DFT results

1. TiAs₂O₇ [C2/c], neutral missing oxygen atom, at the O-rich extreme: r2SCAN formation energy E_f 1.84 eV
2. Nb₆Mg₃O₁₁ [P3̄m1], neutral missing oxygen atom, at the O-rich extreme: r2SCAN formation energy E_f 5.46 eV
3. 6H-perovskite Ru₂BiBa₃O₉, neutral missing oxygen atom, at the O-rich extreme: r2SCAN formation energy E_f 3.35 eV
4. Ni₂SiO₄ [Pnma], neutral missing oxygen atom, at the O-rich extreme: r2SCAN formation energy E_f 5.19 eV